an isolated pair of neutral O and Mg atoms, lowest electronic state found, positive if the Mg end is positive by scalar-relativistic r²SCAN → dipole moment at R = 0.7 Å -2.90 D, dipole moment at R = 0.8 Å -2.77 D, dipole moment at R = 0.9 Å -1.90 D, dipole moment at R = 1 Å 0.53 D, dipole moment at R = 1.1 Å 1.73 D, dipole moment at R = 1.2 Å 2.90 D
an isolated pair of neutral Li and N atoms, lowest electronic state found, positive if the N end is positive by scalar-relativistic r²SCAN → dipole moment at R = 0.25 Å -1.38 D, dipole moment at R = 0.3 Å -1.68 D, dipole moment at R = 0.35 Å -1.95 D, dipole moment at R = 0.4 Å -2.21 D, dipole moment at R = 0.45 Å -2.44 D, dipole moment at R = 0.5 Å -2.63 D
an isolated pair of neutral Al and Ni atoms, lowest electronic state found, positive if the Ni end is positive by scalar-relativistic r²SCAN → dipole moment at R = 1.1 Å -0.79 D, dipole moment at R = 1.2 Å -0.84 D, dipole moment at R = 1.3 Å -0.71 D, dipole moment at R = 1.4 Å -0.52 D, dipole moment at R = 1.5 Å -0.32 D, dipole moment at R = 1.6 Å -0.13 D
I + Xe system (two neutral atoms in free space), lowest-lying state found, taken as positive with the positive pole at Xe by scalar-relativistic r²SCAN → dipole moment at R = 0.35 Å 0.22 D, dipole moment at R = 0.4 Å 0.26 D, dipole moment at R = 0.45 Å 0.10 D, dipole moment at R = 0.5 Å -0.14 D, dipole moment at R = 0.6 Å 0.29 D, dipole moment at R = 0.7 Å -0.03 D
gaseous Co(CO)3 by PBE0-D3(BJ) → molecular dipole 0.00 D, highest occupied molecular orbital eigenvalue, ε_HOMO -6.58 eV, computed HOMO-LUMO separation 3.70 eV, zero-point correction 62.4 kJ mol⁻¹, S°_298 361 J/(mol K), harmonic wavenumber of the strongest infrared band 2099 cm-1
gaseous Zr(C7H7)2Cl2 (C7H7 has SMILES C=Cc1cc[cH-]c1), from the crystal with space group C2/c, 2 formula units per primitive cell by rev-vdW-DF2 → total dipole moment μ_tot 4.03 D, minimum harmonic wave number 24 cm-1, average zirconium–chlorine bond length 2.423 Å, average zirconium–carbon bond length 2.535 Å
Ar + Sr system (two neutral atoms in free space), lowest-lying state found, taken as positive with the positive pole at Sr by scalar-relativistic r²SCAN → dipole moment at R = 2 Å -1.46 D, dipole moment at R = 2.2 Å -2.17 D, dipole moment at R = 2.4 Å -2.62 D, dipole moment at R = 2.6 Å -2.79 D, dipole moment at R = 2.8 Å -2.73 D, dipole moment at R = 3 Å -2.51 D
gaseous [GaMe2(SH)]2 by PBE0-D3(BJ) → molecular dipole 1.18 D, highest occupied molecular orbital eigenvalue, ε_HOMO -7.43 eV, computed HOMO-LUMO separation 6.87 eV, zero-point correction 432.5 kJ mol⁻¹, S°_298 536 J/(mol K), harmonic wavenumber of the strongest infrared band 772 cm-1
an isolated pair of neutral V and Rb atoms, lowest electronic state found, positive if the Rb end is positive by scalar-relativistic r²SCAN → dipole moment at R = 0.6 Å 2.64 D, dipole moment at R = 0.7 Å 1.66 D, dipole moment at R = 0.8 Å 1.04 D, dipole moment at R = 0.9 Å 0.61 D, dipole moment at R = 1 Å 0.48 D, dipole moment at R = 1.1 Å -0.21 D
gaseous Pt(CO)3(PH3) by PBE0-D3(BJ) → molecular dipole 3.23 D, highest occupied molecular orbital eigenvalue, ε_HOMO -6.92 eV, computed HOMO-LUMO separation 5.83 eV, zero-point correction 134.1 kJ mol⁻¹, S°_298 434 J/(mol K), harmonic wavenumber of the strongest infrared band 2114 cm-1
gaseous Cd(OH)2, name: dihydroxocadmium by ωB97M-V without VV10//ωB97X-D3(BJ) → μ_tot 1.74 D
gaseous SiHBr3 by ωB97X-D3(BJ) → μ_tot 0.70 D
gaseous Si(OH)3, name: trihydroxosilicon by ωB97M-V without VV10//ωB97X-D3(BJ) → μ_tot 1.44 D
gaseous Si(OH)4 by PBE0-D3(BJ) → molecular dipole 0.00 D, highest occupied molecular orbital eigenvalue, ε_HOMO -9.19 eV, computed HOMO-LUMO separation 8.68 eV, zero-point correction 152.9 kJ mol⁻¹, S°_298 331 J/(mol K), harmonic wavenumber of the strongest infrared band 841 cm-1
gaseous Al(nPr)Cl2, name: dichloro(propyl)aluminium by ωB97M-V without VV10//ωB97X-D3(BJ) → μ_tot 2.50 D
gaseous HfCl(OMe), name: chloro(methoxo)hafnium by ωB97M-V without VV10//ωB97X-D3(BJ) (remark: the spin-orbit correction may lower a closed shell slightly too much) → μ_tot 3.25 D
gaseous RuO(SiH2F)F3 by ωB97X-D3(BJ) (remark: a species has a lower, rearranged form) → μ_tot 4.53 D
gaseous Ir(dmae)2, name: bis(2-dimethylaminoethoxo)iridium by ωB97M-V without VV10//ωB97X-D3(BJ) → μ_tot 0.13 D
gaseous Ru(SiH3)Cp by ωB97X-D3(BJ) → μ_tot 4.28 D
an isolated pair of neutral O and Te atoms, lowest electronic state found, positive if the Te end is positive by scalar-relativistic r²SCAN → dipole moment at R = 1.1 Å -0.70 D, dipole moment at R = 1.2 Å 0.06 D, dipole moment at R = 1.3 Å 0.69 D, dipole moment at R = 1.4 Å 1.25 D, dipole moment at R = 1.5 Å 1.73 D, dipole moment at R = 1.6 Å 2.13 D
gaseous MgCl(OtBu) by PBE0-D3(BJ) → molecular dipole 1.74 D, highest occupied molecular orbital eigenvalue, ε_HOMO -7.43 eV, computed HOMO-LUMO separation 6.01 eV, zero-point correction 332.4 kJ mol⁻¹, S°_298 396 J/(mol K), harmonic wavenumber of the strongest infrared band 1276 cm-1
Li + Br system (two neutral atoms in free space), lowest-lying state found, taken as positive with the positive pole at Br by scalar-relativistic r²SCAN → dipole moment at R = 0.8 Å 0.89 D, dipole moment at R = 0.9 Å -0.62 D, dipole moment at R = 1 Å -2.58 D, dipole moment at R = 1.1 Å -3.81 D, dipole moment at R = 1.2 Å -4.17 D, dipole moment at R = 1.3 Å -4.35 D
gaseous CoCl2(py), name: dichloro(pyridine)cobalt by ωB97M-V without VV10//ωB97X-D3(BJ) → μ_tot 8.06 D
gaseous TaH3, name: tantalum trihydride by ωB97M-V without VV10//ωB97X-D3(BJ) → μ_tot 0.14 D
gaseous Ti(OMe)3(OtBu) by PBE0-D3(BJ) → molecular dipole 0.31 D, highest occupied molecular orbital eigenvalue, ε_HOMO -7.59 eV, computed HOMO-LUMO separation 7.09 eV, zero-point correction 657.5 kJ mol⁻¹, S°_298 599 J/(mol K), harmonic wavenumber of the strongest infrared band 1191 cm-1
Se + Pt system (two neutral atoms in free space), lowest-lying state found, taken as positive with the positive pole at Pt by scalar-relativistic r²SCAN → dipole moment at R = 0.8 Å -1.50 D, dipole moment at R = 0.9 Å -0.37 D, dipole moment at R = 1 Å -1.15 D, dipole moment at R = 1.1 Å -1.17 D, dipole moment at R = 1.2 Å -0.48 D, dipole moment at R = 1.3 Å 0.02 D
gaseous SnCl3(OEt), name: trichloro(ethoxo)tin by ωB97M-V without VV10//ωB97X-D3(BJ) → μ_tot 2.05 D
gaseous W(N2), name: (dinitrogen)tungsten by ωB97M-V without VV10//ωB97X-D3(BJ) (remark: a ground state's spin is unsure) → μ_tot 0.34 D
gaseous PtMe(cod), name: (1,5-cyclooctadiene)(methyl)platinum by ωB97M-V without VV10//ωB97X-D3(BJ) → μ_tot 3.67 D
gaseous Sn(CH3O)Cl3 by ωB97X-D3(BJ) → μ_tot 1.60 D
Sn + Bi system (two neutral atoms in free space), lowest-lying state found, taken as positive with the positive pole at Bi by scalar-relativistic r²SCAN → dipole moment at R = 0.9 Å -0.90 D, dipole moment at R = 1 Å -0.02 D, dipole moment at R = 1.1 Å 0.14 D, dipole moment at R = 1.2 Å 0.25 D, dipole moment at R = 1.3 Å 0.26 D, dipole moment at R = 1.4 Å 0.20 D
gaseous Ta(NH2)5, name: pentaamidotantalum by ωB97M-V without VV10//ωB97X-D3(BJ) → μ_tot 0.17 D